{"formula": "ZnInCd3", "sg": "Cm", "xc": "OFR2", "density of electronic states g(E) within roughly 0.2 eV on either side of the Fermi level [states/eV per atom]": 0.374}
{"formula": "Cs2NaZnF6", "sg": "Fm-3m", "xc": "r²SCAN+SOC", "remark": "doubtful: the average over energy may be far from the value at the Fermi level itself, and can even change the other way", "density of electronic states g(E) within roughly 0.2 eV on either side of the Fermi level [states/eV per atom]": 0.919}
{"formula": "L12 Pt3In", "case": "-0.8% (111) biaxial strain", "xc": "r²SCAN-L", "density of electronic states g(E) within roughly 0.2 eV on either side of the Fermi level [states/eV per atom]": 0.772, "average v_F [10⁵ m/s]": 3.956, "elastic strain energy [meV atom⁻¹]": 2.049, "average in-plane stress (tensile positive) [GPa]": -2.542}
{"formula": "VMo2", "sg": "P-3m1", "xc": "DFT-HSE06", "density of electronic states g(E) within roughly 0.2 eV on either side of the Fermi level [states/eV per atom]": 0.471, "average v_F [10⁵ m/s]": 7.261}
{"formula": "Zn2Sc6O", "sg": "Fm-3m", "case": "at the lattice parameters of Mg2Sc6O", "xc": "HSEsol", "density of electronic states g(E) within roughly 0.2 eV on either side of the Fermi level [states/eV per atom]": 0.775}
{"formula": "Cu7Ga", "sg": "Fm-3m", "xc": "WC", "remark": "doubtful: the k-mesh, or the interpolation on it, may be too coarse", "density of electronic states g(E) within roughly 0.2 eV on either side of the Fermi level [states/eV per atom]": 0.252}
{"formula": "Nb4TaMo3", "sg": "P4/mmm", "xc": "DFT-r2SCAN", "density of electronic states g(E) within roughly 0.2 eV on either side of the Fermi level [states/eV per atom]": 0.831}
{"formula": "ScNiCu", "sg": "Cmcm", "xc": "r²SCAN+rVV10", "density of electronic states g(E) within roughly 0.2 eV on either side of the Fermi level [states/eV per atom]": 0.668}
{"formula": "Mo2SiGe3", "sg": "Amm2", "xc": "r²SCAN-L", "density of electronic states g(E) within roughly 0.2 eV on either side of the Fermi level [states/eV per atom]": 0.153}
{"formula": "CrB", "sg": "Pnma", "xc": "DFT-r2SCAN", "density of electronic states g(E) within roughly 0.2 eV on either side of the Fermi level [states/eV per atom]": 0.724}
{"formula": "L12 tantalum trialuminide", "xc": "SCAN+rVV10", "density of electronic states g(E) within roughly 0.2 eV on either side of the Fermi level [states/eV per atom]": 0.494, "average v_F [10⁵ m/s]": 5.972}
{"formula": "ErFe2Si2", "sg": "I4/mmm", "case": "+1% (001) biaxial strain", "xc": "WC", "remark": "doubtful", "density of electronic states g(E) within roughly 0.2 eV on either side of the Fermi level [states/eV per atom]": 3.996}
{"formula": "TiRu3C", "sg": "Pm-3m", "case": "on the lattice of ZrRu3C", "xc": "DFT-r2SCAN", "density of electronic states g(E) within roughly 0.2 eV on either side of the Fermi level [states/eV per atom]": 0.284, "free-carrier plasma energy averaged over all directions [eV]": 3.781, "⟨ρλ⟩ (orientational average) [10⁻¹⁶ Ω m²]": 17.93}
{"formula": "Hf2TaCu", "sg": "P4/mmm", "xc": "optB88-vdW", "density of electronic states g(E) within roughly 0.2 eV on either side of the Fermi level [states/eV per atom]": 1.040, "average v_F [10⁵ m/s]": 3.169}
{"formula": "Cu3Al5", "sg": "P-6m2", "case": "on the lattice of Ag3Al5", "xc": "optB86b-vdW", "density of electronic states g(E) within roughly 0.2 eV on either side of the Fermi level [states/eV per atom]": 0.355}
{"formula": "LaCoAl5", "sg": "P4/mmm", "case": "at a pressure of 4.5 GPa", "xc": "DFT-PBEsol", "density of electronic states g(E) within roughly 0.2 eV on either side of the Fermi level [states/eV per atom]": 0.267}